Calculations on the Hf-Ru-Ni compound Hf3Ru2Ni [I4/mmm] (ordered, space group I4/mmm, 56% unlike pairs) with HSEsol yield a calculated band gap of 0.0 eV.
Calculations on the Zr-Zn-Al compound Zr2Zn3Al3 [Pmmm] ((100)-plane biaxial strain: -0.75%) with r2SCAN meta-GGA yield a volume of 16 Å³/atom.
With DFT (PBEsol), we obtain for Ti2Fe2Rh2ZnAl [P-4m2] an elastic constant C13 of 154.5 GPa, an elastic constant C33 of 319.5 GPa, an elastic constant C44 of 106.1 GPa, a largest spin moment on one atom of 0.179 μB, a Poisson's ratio (Hill average) of 0.301 and a longitudinal speed of sound in a polycrystal of 6.408 km/s.
With r2SCAN meta-GGA, we obtain for niobium vanadium oxide (Nb3VO10) [P1] ((001)-plane biaxial strain: +0.8%) an energy relative to the unstrained cell of 0.786 meV/atom and a mean in-plane stress, positive in tension of 1.726 GPa.
With r2SCAN+rVV10, we obtain for TcOF4 [C2/c] a density of 3.962 g/cm³, a mean distance to the nearest neighbour of 1.779 Å, a lattice constant a of 18.04 Å, a lattice constant b of 5.467 Å, a lattice constant c of 14.14 Å and a β of the conventional cell of 114.1 °. In experiments on TcOF4 (P63/m), the density is 3.42 g/cm³ (single crystal, trimeric form, X-ray density, X-ray diffraction).
With HSE06 hybrid DFT, we obtain for NaSbSeTe [R3m] a density of 5.115 g/cm³, a mean distance to the nearest neighbour of 2.964 Å, a lattice constant a of 4.238 Å, a lattice constant c of 21.99 Å and a mean distance from the Na site to its 6 nearest neighbours of 3.157 Å.
With BEEF-vdW, we obtain for magnesium indium nitride (Mg2InN) [R-3m] a lowest optical phonon at the zone centre (negative if imaginary) of 44.41 cm⁻¹.
With HSE06 hybrid DFT, we obtain for ordered Cd0.25Zn0.75S0.5Se0.5 [Cmm2] (remark: doubtful: it includes the strain energy of another functional's geometry) a formation energy of -0.8 eV/atom.
With PBE0, we obtain for 10H-zinc sulphide (strained +2.25% in shear between [11-20] and [1-100]) (remark: doubtful: the k-mesh, or the interpolation on it, may be too coarse) a calculated smallest direct gap of 4.049 eV. Experiment gives unstrained ZnS (cubic, F-43m) a band gap of 3.67 eV (298 K).
Calculations on the Fe-Co-Pt compound FeCo9Pt2 [P3m1] ((11-20)-plane biaxial strain: +2%) with EAM (force field) yield a volume of 12 Å³/atom.
Calculations on Fe4Pt3Ni [I4/mmm] with SOGGA11 yield a density of states within about 0.2 eV of the Fermi level of 0.695 states/eV per atom, a spin polarisation near the Fermi level of -33.76 % and a largest spin moment on one atom of 2.747 μB.
Calculations on ordered Pt3Al0.5In0.5 [P4/mmm] (ordered, space group P4/mmm, 67% unlike pairs) with HSE06 hybrid DFT yield a density of states within about 0.4 eV of the Fermi level of 0.523 states/eV per atom.